We ran r²SCAN molecular dynamics on the recoil ejection of GeHSiCl3 from the surface of hydrogen-terminated Si0.5Ge0.5 (100)-(2×1) with singly capped dimer atoms, modified by adding 3.3 × 10¹⁴ cm⁻² of HCl (kick along the outward normal to the group GeHSiCl3 as a whole, which has 1 Ge-Ge and 1 Ge-Si bonds to the surface and whose Ge lies 3.46 Å below the highest atom, 1.22 nm² cell at 0 K) (remark: not checked against measurements; it's so stretched that it may come apart) and found that its outward kinetic energy left to the GeHCl3Si once it has escaped (estimated after a recoil of 9.963 eV) is 2.27 eV.